DFT results

At the PBEsol level, K substituting for Sr in BaSrPtZn (space group R3m) (1 in 7) shows an energy of substitution of 0.87 eV.